{"formula": "AlN", "case": "Zr on the Al site neighboring Zr on the Al site (Zr(Al)–Zr(Al)), charge +1, spin 1/2, about Cs symmetry, nucleus: Al with 4 N at 1.85 to 1.90 Å, 3.25 Å from the atom with the most spin", "xc": "PBEsol on HSE06 geometries", "²⁷Al CQ [MHz]": -3.56, "spin density integrated over the atom's Voronoi cell [electrons]": 0.007}
{"formula": "corundum (Al2O3)", "case": "Mn on the Al site (Mn(Al)), charge +1, spin 3/2, about C3 symmetry, nucleus: Al with 6 O at 1.85 to 1.97 Å, 3.49 Å from the atom with the most spin, mean of 3 alike", "xc": "DD-PBE0 on HSE06 geometries", "remark": "the sign means little, as η is near 1", "²⁷Al CQ [MHz]": 2.42}
{"formula": "ordered Hf0.5Zr0.5O2", "sg": "Pc, #7", "case": "Al on the Hf site neighboring W on the Hf site (Al(Hf)–W(Hf)), polar orthorhombic phase, Hf and Zr in alternate (001) planes, charge 0, spin 1/2, about C1 symmetry, nucleus: Al with 6 O at 1.89 to 2.13 Å, part of the defect, 3.76 Å from the atom with the most spin", "xc": "HSE06", "remark": "the sign means little, as η is near 1", "²⁷Al CQ [MHz]": 2.88, "electric field gradient asymmetry parameter": 0.95}
{"formula": "m-HfO2", "case": "Al on the Hf site neighboring a Cu interstitial defect (Al(Hf)–Cu(i)), charge +3, spin 1/2, about C1 symmetry, nucleus: Al with 6 O at 1.85 to 2.18 Å and 1 Cu at 2.53 Å, part of the defect, 2.96 Å from the atom with the most spin", "xc": "DD-PBE0 on HSE06 geometries", "²⁷Al CQ [MHz]": 5.37, "spin density integrated over the atom's Voronoi cell [electrons]": -0.003}
{"formula": "HfSiO4", "sg": "I41/amd, #141", "case": "Al on the Si site neighboring an O vacancy defect (Al(Si)–Vac(O)), charge 0, spin 1/2, about Cs symmetry, nucleus: Al with 3 O at 1.72 Å, part of the defect and with the most spin", "xc": "DD-PBE0 on HSE06 geometries", "²⁷Al CQ [MHz]": 13.5, "spin density integrated over the atom's Voronoi cell [electrons]": 0.414}